DFT results

## the aqueous reaction H3PO4 + In(OH)2(NHIn(OH)2(H2O))(H2O) → P(O)(OH)2(OIn(OH)2(H2O)) + In(OH)2(NH2)(H2O), undissociated molecules at 1 mol/L in pure water, no explicit solvent
r2SCAN-D4/SMD//B3LYP-D4 results
remark: checked against only a few measurements
reaction free energy at 25 °C: -48.0 kJ/mol

## the aqueous reaction H2O2 + Si(OH)2(SiH3)2 → H2O + Si(OH)2(SiH3)(OSiH3), undissociated molecules at 1 mol/L in pure water, no explicit solvent
PBE0-D3(BJ)/SMD//B3LYP-D4 results
remark: checked against only a few measurements
reaction free energy at 25 °C: -519.1 kJ/mol

## CH$_3$COOH(aq) + SiF$_2$(OSiH$_3$)$_2$(aq) → SiF$_2$(OSiH$_3$)(OC(O)(CH$_3$))(aq) + SiH$_3$(OH)(aq), 1 M undissociated species in pure water, implicit solvent only
DLPNO-CCSD(T)/CBS//B3LYP-D4 plus ωB97M-V/SMD solvation results
remark: checked against only a few measurements
reaction free energy at 25 °C: 40.7 kJ/mol

## reaction of HCl with Ge(OH)$_2$(GeH$_3$)$_2$ in water to give GeH$_4$ and GeCl(OH)$_2$(GeH$_3$), 1 M undissociated species in pure water, implicit solvent only
ωB97M-V/SMD//B3LYP-D4 results
remark: checked against only a few measurements
reaction free energy at 25 °C: -62.5 kJ/mol
reaction electronic energy: -60.1 kJ/mol

## reaction of H$_2$O with SiH(GeH$_3$)$_2$(SiH$_3$) in water to give SiH(OH)(GeH$_3$)(SiH$_3$) and GeH$_4$, 1 M undissociated species in pure water, implicit solvent only
DLPNO-CCSD(T)/CBS//B3LYP-D4 plus ωB97M-V/SMD solvation results
remark: checked against only a few measurements
reaction free energy at 25 °C: -41.5 kJ/mol

## the aqueous reaction H2O + Ge(SiH3)3(OSiH3) → Ge(OH)(SiH3)2(OSiH3) + SiH4, undissociated molecules at 1 mol/L in pure water, no explicit solvent
DLPNO-CCSD(T)/CBS//B3LYP-D4 plus ωB97M-V/SMD solvation results
remark: checked against only a few measurements
reaction free energy at 25 °C: -17.3 kJ/mol

## reaction of H$_2$O$_2$ with GaCl$_2$(NH$_2$)(H$_2$O) in water to give GaCl$_2$(ONH$_2$)(H$_2$O) and H$_2$O, 1 M undissociated species in pure water, implicit solvent only
PBE0-D3(BJ)/SMD//B3LYP-D4 results
remark: checked against only a few measurements
reaction free energy at 25 °C: -77.1 kJ/mol

## reaction of CH$_3$C(O)OOH with GeH$_2$(SiH$_3$)$_2$ in water to give CH$_3$COOH and GeH$_2$(SiH$_3$)(OSiH$_3$), 1 M undissociated species in pure water, implicit solvent only
ωB97M-V/SMD//B3LYP-D4 results
remark: checked against only a few measurements
reaction free energy at 25 °C: -421.8 kJ/mol
reaction electronic energy: -427.6 kJ/mol

## the aqueous reaction H2O + SiH(SiH3)2(SiH2OH) → SiH2(OH)2 + SiH2(SiH3)2, undissociated molecules at 1 mol/L in pure water, no explicit solvent
LC-ωPBE-D3(BJ)/SMD//B3LYP-D4 results
remark: checked against only a few measurements
reaction free energy at 25 °C: -94.2 kJ/mol

## reaction of H$_2$O with SiH(SiH$_3$)(OSiH$_3$)$_2$ in water to give SiH(OH)(OSiH$_3$)$_2$ and SiH$_4$, 1 M undissociated species in pure water, implicit solvent only
DLPNO-CCSD(T)/CBS//B3LYP-D4 plus ωB97M-V/SMD solvation results
remark: checked against only a few measurements
reaction free energy at 25 °C: -127.8 kJ/mol

## solution-phase reaction SiF$_4$ + H$_3$PO$_4$ → HF + SiF$_3$(OP(O)(OH)$_2$) with water as the solvent, 1 M undissociated species in pure water, implicit solvent only
r2SCAN-D4/SMD//B3LYP-D4 results
remark: checked against only a few measurements; the continuum hydrates HF too weakly
reaction free energy at 25 °C: 39.6 kJ/mol

## the aqueous reaction H3PO4 + Y(OH)2(OYF(OH)(H2O))(H2O) → YF(OH)(OP(O)(OH)2)(H2O) + Y(OH)3(H2O), undissociated molecules at 1 mol/L in pure water, no explicit solvent
PBE0-D3(BJ)/SMD//B3LYP-D4 results
remark: checked against only a few measurements
reaction free energy at 25 °C: -30.5 kJ/mol

## aqueous reaction H3PO4 + H8O12Si4 (SMILES O[Si]1(O)O[Si](O)(O)O[Si](O)(O)O[Si](O)(O)O1) → Si(OH)2(OP(O)(OH)2)(OSi(OH)2(OSi(OH)2(OSi(OH)3))), 1 M undissociated species in pure water, implicit solvent only
LC-ωPBE-D3(BJ)/SMD//B3LYP-D4 results
remark: checked against only a few measurements
reaction free energy at 25 °C: -1.5 kJ/mol

## aqueous-phase reaction of Al(OH)$_2$(NHAl(OH)$_2$(H$_2$O))(H$_2$O) with H$_2$O$_2$ to give Al(OH)$_2$(OOH)(H$_2$O) and Al(OH)$_2$(NH$_2$)(H$_2$O), 1 M undissociated species in pure water, implicit solvent only
ωB97M-V/C-PCM//B3LYP-D4 results
remark: checked against only a few measurements
reaction free energy at 25 °C: -14.1 kJ/mol

## reaction of CH$_3$C(O)OOH with SiH$_2$F(GeH$_3$) in water to give CH$_3$COOH and SiH$_2$F(OGeH$_3$), 1 M undissociated species in pure water, implicit solvent only
ωB97M-V/C-PCM//B3LYP-D4 results
remark: checked against only a few measurements
reaction free energy at 25 °C: -463.9 kJ/mol

## reaction of HOCl with SiH(SiH$_3$)$_3$ in water to give HCl and Si(OH)(SiH$_3$)$_3$, 1 M undissociated species in pure water, implicit solvent only
PBE0-D3(BJ)/SMD//B3LYP-D4 results
remark: checked against only a few measurements
reaction free energy at 25 °C: -302.2 kJ/mol

## aqueous reaction HF + H8N4Si2 (SMILES N[Si]1(N)N[SiH2]N1) → SiF(NH2)2(NHSiH2NH2), 1 M undissociated species in pure water, implicit solvent only
ωB97M-V/C-PCM//B3LYP-D4 results
remark: checked against only a few measurements
reaction free energy at 25 °C: -130.6 kJ/mol

## reaction H$_2$O$_2$ + Ti(OH)$_2$(OOH)(NHTi(OH)$_3$) → Ti(OH)$_2$(OOH)$_2$ + Ti(OH)$_3$(NH$_2$) in aqueous solution, 1 M undissociated species in pure water, implicit solvent only
LC-ωPBE-D3(BJ)/SMD//B3LYP-D4 results
remark: checked against only a few measurements
reaction free energy at 25 °C: -50.3 kJ/mol

## the aqueous reaction HF + GeH(OH)2(SiH3) → H2 + GeF(OH)2(SiH3), undissociated molecules at 1 mol/L in pure water, no explicit solvent
LC-ωPBE-D3(BJ)/SMD//B3LYP-D4 results
remark: checked against only a few measurements; the continuum hydrates HF too weakly
reaction free energy at 25 °C: -51.3 kJ/mol

## aqueous reaction H2O + Ga(OH)2(OGa(OH)2(H2O))(H2O) → Ga(OH)3(H2O) + Ga(OH)3(H2O), 1 M undissociated species in pure water, implicit solvent only
DLPNO-CCSD(T)/CBS//B3LYP-D4 plus ωB97M-V/SMD solvation results
remark: checked against only a few measurements
reaction free energy at 25 °C: 33.5 kJ/mol

## reaction of HCl with Ti(OH)$_3$(NH$_2$) in water to give NH$_3$ and TiCl(OH)$_3$, 1 M undissociated species in pure water, implicit solvent only
ωB97M-V/C-PCM//B3LYP-D4 results
remark: checked against only a few measurements
reaction free energy at 25 °C: -55.8 kJ/mol

## reaction of HF with Si(OH)$_3$(OSiH$_3$) in water to give SiH$_3$(OH) and SiF(OH)$_3$, 1 M undissociated species in pure water, implicit solvent only
LC-ωPBE-D3(BJ)/SMD//B3LYP-D4 results
remark: checked against only a few measurements; the continuum hydrates HF too weakly
reaction free energy at 25 °C: -26.5 kJ/mol

## the aqueous reaction H3PO4 + Ge(OH)3(NHGeH3) → P(O)(OH)2(OGe(OH)3) + GeH3(NH2), undissociated molecules at 1 mol/L in pure water, no explicit solvent
PBE0-D3(BJ)/SMD//B3LYP-D4 results
remark: checked against only a few measurements
reaction free energy at 25 °C: -8.1 kJ/mol

## the aqueous reaction H3PO4 + [Si(OH)3(OB(OH)3)]⁻ → Si(OH)3(OP(O)(OH)2) + [B(OH)4]⁻, undissociated molecules at 1 mol/L in pure water, no explicit solvent
DLPNO-CCSD(T)/CBS//B3LYP-D4 plus ωB97M-V/SMD solvation results
remark: checked against only a few measurements
reaction free energy at 25 °C: 16.8 kJ/mol